First-principles data

crystal	symmetry	case	theory	result
ordered Hg₀.₅Cd₀.₅S	P3m1	temperature: 300, grain: 20	Boltzmann equation in PBEsol	mean lattice thermal conductivity at 300 K by the Boltzmann equation in PBEsol 2.53 W/(m K); lattice thermal conductivity in its worst direction at 300 K by the Boltzmann equation in PBEsol 2.04 W/(m K); ratio of the best direction's lattice thermal conductivity to the worst's at 300 K by the Boltzmann equation in PBEsol 1.36; mean width of the phonons, as a share of their frequency, at 300 K by the Boltzmann equation in PBEsol 3.10 %; share of the lattice thermal conductivity that is tunnelling between modes at 300 K by the Boltzmann equation in PBEsol 3.00 %; mean lattice thermal conductivity in grains of 20 nm at 300 K by the Boltzmann equation in PBEsol 1.19 W/(m K)
Zn₂Si₂SbAs₃	C2	temperature: 300	Boltzmann equation in PBEsol	mean lattice thermal conductivity at 300 K by the Boltzmann equation in PBEsol 13.90 W/(m K); lattice thermal conductivity in its worst direction at 300 K by the Boltzmann equation in PBEsol 13.27 W/(m K); ratio of the best direction's lattice thermal conductivity to the worst's at 300 K by the Boltzmann equation in PBEsol 1.14; mean width of the phonons, as a share of their frequency, at 300 K by the Boltzmann equation in PBEsol 0.63 %; share of the lattice thermal conductivity that is tunnelling between modes at 300 K by the Boltzmann equation in PBEsol 0.50 %
Cu2GaAlS4	I-4	temperature: 300	Boltzmann equation in PBEsol	mean lattice thermal conductivity at 300 K by the Boltzmann equation in PBEsol 10.86 W/(m K); lattice thermal conductivity in its worst direction at 300 K by the Boltzmann equation in PBEsol 10.46 W/(m K); ratio of the best direction's lattice thermal conductivity to the worst's at 300 K by the Boltzmann equation in PBEsol 1.06; mean width of the phonons, as a share of their frequency, at 300 K by the Boltzmann equation in PBEsol 2.70 %; share of the lattice thermal conductivity that is tunnelling between modes at 300 K by the Boltzmann equation in PBEsol 1.00 %
AlSiCN	P3m1	temperature: 300	Boltzmann equation in PBEsol	mean lattice thermal conductivity at 300 K by the Boltzmann equation in PBEsol 288.12 W/(m K); lattice thermal conductivity in its worst direction at 300 K by the Boltzmann equation in PBEsol 218.40 W/(m K); ratio of the best direction's lattice thermal conductivity to the worst's at 300 K by the Boltzmann equation in PBEsol 1.48; mean width of the phonons, as a share of their frequency, at 300 K by the Boltzmann equation in PBEsol 0.20 %; share of the lattice thermal conductivity that is tunnelling between modes at 300 K by the Boltzmann equation in PBEsol 0.02 %